Computed values

DFT-LDA gives GaPtNb (F-43m) an electron band mass of 0.10 mₑ.